Simulation summary

* scandium digermanide (ScGe₂) (space group Cmcm), -1.6% biaxial strain in the (001) plane: r2SCAN d_max from Sc to its first coordination shell 3.028 Å, out-of-plane strain normal to (001) 0.907 %